{"formula": "orthorhombic NiAu2CuSn2", "sg": "#71", "case": "under uniaxial strain of +0.75% in the [001] direction", "xc": "r²SCAN", "lowest q = 0 optical phonon frequency ν_opt (minus sign if imaginary) [cm-1]": 51.23}